| compound | system | functional | density of states N(E) averaged over approximately EF ± 0.2 eV [states/eV per atom] | DOS spin polarization near EF [%] | maximum atom-resolved spin moment [μB] |
|---|---|---|---|---|---|
| GdPdAl intermetallic | (10-10) slab, about 12 Å thick, with lutetium in place of the outermost gadolinium | r²SCAN | 0.629 | 12.32 | 7.158 |